gas-phase dissociation RhCp(py) → RhCp + pyridine, py: pyridine by ωB97M-V//ωB97X-D3(BJ) (remark: not checked against measurements) -> energy required to break the bond at T = 0 K 1.88 eV
bare TiN(100) surface, C atom (bonded to H, O and 2 C) of intact adsorbed AlMe2(OiPr), surface concentration Γ = 0.86 nm⁻² by r2SCAN ΔSCF on r2SCAN+rVV10 geometries (remark: not checked against measurements; the hole is probably overscreened in this small cell) -> core-level C 1s binding-energy shift (relative to C bonded to H, O and 2 C in gaseous AlMe2(OiPr), after adding the adsorbate-free surface's work function) -1.31 eV, final-state (screening) part of the C 1s shift (relative to C bonded to H, O and 2 C in gaseous AlMe2(OiPr), after adding the adsorbate-free surface's work function) -1.70 eV
hydroxylated α-Al2O3(0001) termination with 15.3 μ-OH/nm², O atom (in C3H8AlO2; bonded to H and Al) of the adsorbed product of the step O-AlMe(OiPr)* + H2O → O-Al(OH)(OiPr)* + CH4 (earlier: AlMe2(OiPr) monomer binds at O-H and loses Me as CH4), surface concentration Γ = 0.73 nm⁻² by PBEsol ΔSCF on r2SCAN+rVV10 geometries (remark: its lab check passed, but had no case like this; the product may have lower forms) -> O 1s core ionization energy (relative to the vacuum level of the surface with no adsorbate, calibrated using one experimental peak) 535.33 eV, XPS chemical shift of O 1s from the substrate component 0.99 eV
the reaction Ir(C2H4)2(acac)(g) + 47/2 H2O2(g) → Ir(s) + 9 CO2(g) + 31 H2O(g), acac: acetylacetonate by ωB97M(2) with measured sublimation enthalpies (remark: the same calculation in ωB97M-V missed its lab check) -> ΔH(298 K) of reaction -78.36 eV